compound, case, theory, remark, result
amorphous SiO2 with 4.1 Si-CH3 per nm², "one impact of a neutral 25 eV Ar atom, incident along the normal, aimed at a point 0.1 Å from the middle of the widest gap between the top atoms, on a line that passes 1.83 Å from O 1.7 Å below the top and 1.53 Å from O 2.5 Å below the top, slab at 0 K", r2SCAN molecular dynamics, "not checked against measurements; the total energy wasn't well conserved; one trajectory, not a mean; a learned potential made the glass", kinetic energy of the scattered Ar 1.23 eV; E_f/Ei of the scattered Ar 4.9 %
Sr on Al's site in a stack of amorphous Al2O3 between Mo(110) electrodes with 6.2 more O per nm², "2.4 Å from the electrode's outer plane at interface 1, at a site bonded to 5 O, 8.9×10¹³ per cm²", DFT (r2SCAN), one site in one model; not checked against measurements, formation energy at the electrode's Fermi level (against fcc Sr and fcc Al) 1.64 eV